Simulation summary

scalar-relativistic ωB97M-V gives the Tc–Os pair (neutral atoms, isolated) (spin treatment: unrestricted, state: lowest found) (remark: unlike r2SCAN's) a net number of unpaired spins (0.35 Å apart) of 3, a net number of unpaired spins (0.4 Å apart) of 1, a net number of unpaired spins (1.8 Å apart) of 1 and a net number of unpaired spins (2 Å apart) of 1.
scalar-relativistic r2SCAN gives the Ca–Y pair (neutral atoms, isolated) (spin treatment: unrestricted, state: lowest found) a net number of unpaired spins (0.25 Å apart) of 3, a net number of unpaired spins (0.3 Å apart) of 3, a net number of unpaired spins (0.35 Å apart) of 3, a net number of unpaired spins (0.4 Å apart) of 1, a net number of unpaired spins (0.45 Å apart) of 1 and a net number of unpaired spins (0.5 Å apart) of 1.
scalar-relativistic Hartree-Fock predicts that the Ru–Os pair (neutral atoms, isolated) (spin treatment: unrestricted, state: lowest found) (remark: unlike r2SCAN's) has a net number of unpaired spins (0.4 Å apart) of 4, a net number of unpaired spins (0.8 Å apart) of 6, a net number of unpaired spins (0.9 Å apart) of 6, a net number of unpaired spins (1 Å apart) of 6, a net number of unpaired spins (1.1 Å apart) of 6 and a net number of unpaired spins (1.8 Å apart) of 4.
scalar-relativistic r2SCAN gives the Zn–Se pair (neutral atoms, isolated) (spin treatment: unrestricted, state: lowest found) a net number of unpaired spins (1.2 Å apart) of 0.00, a net number of unpaired spins (1.3 Å apart) of 0.00, a net number of unpaired spins (1.4 Å apart) of 0.00, a net number of unpaired spins (1.5 Å apart) of 0.00, a net number of unpaired spins (1.6 Å apart) of 0.00 and a net number of unpaired spins (1.8 Å apart) of 0.00.